DFT results

Calculations on orthorhombic Zn$_{3}$PbSSe$_{3}$ (Pmm2, #25) with BLYP yield an electron effective mass of 0.35 m₀.

With r2SCAN-L, we obtain for SnH2F2 (P21) an electron effective mass of 0.80 m₀.

With rev-vdW-DF2, we obtain for monoclinic ordered CuSbSe$_{0.75}$S$_{0.25}$Te (Pm, #6) (remark: doubtful: the gap is so narrow that the bands may be inverted) an electron effective mass of 0.08 m₀.

With r2SCAN+rVV10, we obtain for Sn3S5Se (Cm) (remark: doubtful) an electron effective mass of 0.44 m₀.

With DFT (LDA), we obtain for a 2D form of monoclinic ordered SnS$_{1.5}$Se$_{0.5}$ (Cm, #8) (1L nanosheet) (remark: doubtful) an electron effective mass of 0.35 m₀.

With AM05, we obtain for Ti4FeRu3Al8 (P-43m) (remark: doubtful) an electron effective mass of 2.98 m₀.

Calculations on Pb4STe2Se (I4/mmm) with MS1 yield an electron effective mass of 0.16 m₀.

With GAM, we obtain for monoclinic Pb$_{3}$S$_{2}$Se (C2/c, #15) (remark: doubtful) an electron effective mass of 0.18 m₀.

With DFT (r2SCAN), we obtain for monoclinic CdZnMg$_{4}$O$_{6}$ (C2, #5) an electron effective mass of 0.30 m₀.

With optB88-vdW, we obtain for monoclinic AlBa$_{2}$LiS$_{4}$ (P2$_{1}$/m, #11) an electron effective mass of 0.47 m₀.

With r2SCAN+D3(BJ), we obtain for a 2D form of triclinic ScPS$_{4}$ (P$\bar{1}$, #2) (1L nanosheet) an electron effective mass of 1.22 m₀.

Calculations on Mg2HgSe2Te (Cmc21) with DFT (PBEsol) (remark: doubtful) yield an electron effective mass of 0.14 m₀.